tetragonal VNi (space group P4/mmm)
functional: WC
density of states within about 0.2 eV of the Fermi level: 0.907 states/eV per atom
mean Fermi velocity: 3.677 10⁵ m/s

Heusler TiPd2Sn (space group Fm-3m), (110) surface, 9.0 Å film
functional: r²SCAN+D3(BJ)
density of states within about 0.2 eV of the Fermi level: 0.822 states/eV per atom

orthorhombic CrMoAs2(010) (space group Pmc21), 12.5 Å film
functional: DFT (PBEsol)
density of states within about 0.2 eV of the Fermi level: 0.923 states/eV per atom

tetragonal CrMn2Al (space group P4/mmm)
functional: DFT (r2SCAN)
remark: doubtful
density of states within about 0.2 eV of the Fermi level: 1.025 states/eV per atom
mean Fermi velocity: 1.886 10⁵ m/s
spin polarisation near the Fermi level: -2.82 %
largest spin moment on one atom: 2.425 μB

orthorhombic VCr5(010) (space group Cmmm), 12.0 Å film
functional: hybrid DFT (HSE06)
density of states within about 0.2 eV of the Fermi level: 0.498 states/eV per atom

tetragonal Ta3TiC4(100) (space group I4/mmm), 8.8 Å film
functional: DFT (r2SCAN)
density of states within about 0.2 eV of the Fermi level: 0.267 states/eV per atom

tetragonal SrAuZn2Sn(100) (space group I4mm), 8.9 Å film
functional: DFT (PBEsol)
remark: doubtful
density of states within about 0.2 eV of the Fermi level: 0.358 states/eV per atom

orthorhombic RuPdO4(100) (space group Cmmm), 9.5 Å film
functional: mBEEF
density of states within about 0.2 eV of the Fermi level: 0.611 states/eV per atom

BaRhCu2 (space group R-3m), (11-20) surface, 8.5 Å film
functional: SCAN+rVV10
density of states within about 0.2 eV of the Fermi level: 0.517 states/eV per atom

tetragonal Pd4NiAl5 (space group P4/mmm)
functional: BEEF-vdW
density of states within about 0.2 eV of the Fermi level: 0.323 states/eV per atom

tetragonal MgZr2Sn(100) (space group I4/mmm), 8.6 Å film
functional: r²SCAN+D3(BJ)-ATM+SOC
density of states within about 0.2 eV of the Fermi level: 0.852 states/eV per atom

tetragonal manganese disilicide(001) (space group I4/mmm), 11.0 Å film
functional: DFT (PBEsol)
density of states within about 0.2 eV of the Fermi level: 0.579 states/eV per atom
spin polarisation near the Fermi level: 28.77 %
largest spin moment on one atom: 0.926 μB
magnetocrystalline anisotropy (positive for an easy axis): 0.003 meV/atom
magnetocrystalline anisotropy per area of the film (positive for an easy axis): 0.038 mJ/m²
orbital moment of the most magnetic element: 0.000 μB